Calculated properties

crystal & symmetry & method & result \\
\hline
SrCaTi2Ge2O10 & P21 & DFT-r2SCAN & lattice contribution to the thermal conductivity at 300 K, maximized over direction (Boltzmann equation, r2SCAN functional) 3.72 W m⁻¹ K⁻¹ \\
BeCdSe$_{2}$ & Pna2$_{1}$ & DFT-r2SCAN & lattice contribution to the thermal conductivity at 300 K, maximized over direction (Boltzmann equation, r2SCAN functional) 7.13 W m⁻¹ K⁻¹; κ$_{L}$(isotopically pure)/κ$_{L}$(natural) − 1 (r2SCAN, 300 K) 2.2 % \\